Within DD-r2SCANH with spin-orbit coupling, LiBaSrBiSe (space group P63mc) is found to have a calculated band gap of 1.10 eV.
Al3 Ca1 O16 Si5 Tl1 (space group P-1, #2) was studied in r2SCAN+rVV10, where its magnetic moment equals 0.00 μB per atom.
In1 O4 Pa1 (space group P2/c, #13) was studied in DD-r2SCANH with spin-orbit coupling, where its excess of the least direct gap over the band gap by DD-r2SCANH equals 0.18 eV.
The (001) surface of Bi6 Ni1 Rh2 (space group Cm, #8) (sites: 2) was studied in the study of adsorption in the RPA (on RPBE's orbitals and structures), where its energy of OH on one atom less that at its best other site, in the RPA equals 0.01 eV.
K1 O12 Si4 Ti2 (space group C2/m, #12) was studied in DFT-r2SCAN, where its density equals 3.07 g/cm³, its energy above competing phases equals 10 meV/atom and its cohesive energy equals 6.35 eV/atom.
Within DFT-r2SCAN, Ca1 Mg1 P4 Si1 Sn1 (space group Pc, #7) is found to have a shear modulus of 21 GPa and a Young's modulus of 56 GPa.
Within a learned potential, on slabs that it relaxed and DFT didn't, Ta2W3Mo2As2 (space group I4/mmm) is found to have a mean surface energy of the equilibrium shape, from slabs that a learned potential relaxed and DFT didn't of 1.23 J/m², a share of the equilibrium shape on its main form of face, from slabs that a learned potential relaxed and DFT didn't of 68 %, a flatness of the equilibrium shape, from slabs that a learned potential relaxed and DFT didn't of 4.08, an elongation of the equilibrium shape, from slabs that a learned potential relaxed and DFT didn't of 1 and a sphericity of the equilibrium shape, from slabs that a learned potential relaxed and DFT didn't of 0.66.
Within vdW-DF-cx, Bi1 S1 Se1 (space group Cmc21, #36) is found to have a volume of 25.9 Å³ per atom.
Ca2ErTaO6 (space group R3) was studied in DFT-r2SCAN (remark: without LO-TO splitting), where its highest zone-center phonon equals 737 cm⁻¹.
Hf4PdCu (space group P4/mmm) was studied in r2SCAN+rVV10, where its density equals 13.12 g/cm³, its energy above competing phases equals 6 meV/atom, its cohesive energy equals 6.25 eV/atom and its states at Fermi level equals 0.56 per eV per atom.
Ti3V2N6 (space group P21/m) was studied in DFT-r2SCAN, where its largest atomic moment equals 0.95 μB, its magnetisation equals 0.00 T, its size of the spin polarisation at Fermi level equals 0.00 % and its lead of parallel spins over the best other order equals -19 meV per magnetic atom.
Al1 Cu1 I4 (space group P-43n, #218) was studied in DFT-HSE06, where its calculated least direct gap equals 4.10 eV.
As2 Sn1 Sr1 (space group Fdd2, #43) was studied in r2SCANh, where its calculated least direct gap equals 1.50 eV, its density equals 4.95 g/cm³ and its energy above competing phases equals 45 meV/atom.
Mo1 Sc1 Si62 (space group R3m, #160) was studied in DFT-r2SCAN, where its formation energy equals 0.04 eV per atom.
full-Heusler Fe2TiGe was studied in DFT-HSE06, where its calculated least direct gap equals 1.79 eV and its calculated band gap with spin-orbit coupling equals 1.74 eV.
Within r2SCAN+rVV10, In6 Na1 Sb6 (space group R-3m, #166) is found to have a density of 5.43 g/cm³, an energy above competing phases of 29 meV/atom, a cohesive energy of 2.81 eV/atom and a states at Fermi level of 0.15 per eV per atom.
Al1 Cs1 O2 (space group Fd-3m, #227) was studied in DFT-r2SCAN, where its magnetic moment equals 0.00 μB per atom.
Within DFT-r2SCAN, Be1 Cs2 O2 (space group I4/mmm, #139) is found to have a magnetic moment of 0.00 μB per atom.
Ba7 Bi4 K1 O24 Sc4 (space group P-43m, #215) was studied in DFT-r2SCAN, where its bulk modulus equals 135 GPa.
The (021) surface of Hf1 Li2 Te3 (space group C2/m, #12) was studied in r2SCAN+rVV10 (remark: perhaps lowered by a distortion), where its surface energy equals 0.45 J/m².
Within DFT-r2SCAN, the (11-22) surface of alpha-quartz-type BPO4 (remark: perhaps lowered by a distortion) is found to have a surface energy of 1.13 J/m².
NbCoAl (space group Cmcm) was studied in DFT-PBEsol, where its volume equals 13.6 Å³ per atom.
Within DFT-r2SCAN, As3 Sc7 Se1 (space group P4/nmm, #129) is found to have a density of 4.65 g/cm³, an energy above competing phases of 30 meV/atom, a cohesive energy of 4.79 eV/atom and a states at Fermi level of 0.52 per eV per atom.
Within HSE06+D3, Ag2HgGeSe3S (space group Cm) is found to have a calculated band gap of 0.85 eV.
As1 Nb1 O5 (space group Pna21, #33) was studied in DFT-r2SCAN, where its magnetic moment equals 0.00 μB per atom.
Within DFT-r2SCAN, Ag1 Ga1 Mg2 S4 (space group I-42m, #121) is found to have a formation energy of -1.14 eV per atom.
Within DFT-r2SCAN, Be2 Mg4 N6 Sr3 (space group C2/m, #12) is found to have a magnetic moment of 0.00 μB per atom.
In2 Pb1 Ti3 (space group Pmma, #51) was studied in DFT-r2SCAN, where its bulk modulus equals 86 GPa.
Na1 Ni1 O4 V1 (space group R-3, #148) was studied in r2SCAN+U, where its volume equals 13.5 Å³ per atom.
The (01-1) surface of Sr10As2Se7 (space group P-1) was studied in DFT-r2SCAN (remark: may be polar), where its surface energy equals 0.76 J/m².
Al1 Br6 La1 (space group P-1, #2) was studied in DFT-r2SCAN, where its calculated least direct gap equals 3.88 eV.
Al1 Cr1 O3 (space group R-3, #148) (start: r²SCAN) was studied in spin-polarised G0W0@r2SCAN (with r2SCAN+U's spin-orbit coupling added), where its band gap by G0W0 from r2SCAN with spin-orbit coupling equals 4.82 eV, its splitting of the conduction edge between the spins by G0W0 from r2SCAN with spin-orbit coupling equals 0.00 eV and its margin from the conduction edge up to the lowest empty d level by G0W0 from r2SCAN with spin-orbit coupling equals 0.00 eV.